Calculated properties

* NaLiAu2Ge2 (Imm2), neutral Au vacancy, 24-atom cell, from the pure elements: PET-OMat-S (machine-learned potential) E_form 1.18 eV
* Mn2FeNi (P4/mmm): DFT-LDA mean atomic volume 10.7 Å³/atom
* NbAsBr (Cm): DFT (PBE) (remark: doubtful: the cells may differ in a second way, such as a distortion that only some of them made, so their differences needn't come from the stated change) density of states within about 0.4 eV of the Fermi energy 0.587 states/eV per atom
* MoWSi4 (Cmmm): DFT-LDA (remark: doubtful: it includes the strain energy of another functional's geometry) ΔH_mix relative to WSi2 (I4/mmm) and MoSi2 (I4/mmm) -1.463 meV/atom
* thortveitite (Sc2Si2O7) (C2/m), (110) surface, 10.3 Å film: SevenNet-0 (machine-learned potential) surface formation energy 0.86 J/m2
* Mg2SnGeO6 (R3), neutral germanium vacancy, 40 atoms per supercell, pure elements as reference: MACE-MPA-0 (machine-learned potential) E_form 9.94 eV
* Li2AuP(0001) slab (P6_3/mmc), d_slab = 3.9 Å: r2SCAN+SOC electron affinity (EA) 1.37 eV
* Sn2Sb2SeTe4(010) slab (Cm), d_slab = 12.2 Å: HSE06 hybrid DFT calculated smallest valence-to-conduction band gap at the same k-point 0.577 eV